DFT results

MS-PBEl run on monoclinic lanthanum orthotantalate (P21/c) (remark: doubtful: it includes the strain energy of another functional's geometry) finished: energy relative to the Pbca structure = -17.61 meV/atom
DFT (LDA) run on anatase-type SnO2 (I41/amd) (remark: doubtful: it includes the strain energy of another functional's geometry) finished: energy relative to the Pbca structure = 26.46 meV/atom
DFT-PBEsol run on Gd2S3-type Sc2O3 (Pnma) finished: energy relative to the Pbca structure = 73.62 meV/atom